| Compound | Case | Theory | Modal KE fraction (nearby Si, lower value of 2) |
|---|---|---|---|
| diamond cubic Si | oxygen–nitrogen defect pair (O_{i}–N_{i}), charge +1, Cs symmetry, local vibrational mode: the 4th highest of 6 | r2SCAN meta-GGA | 0.03 |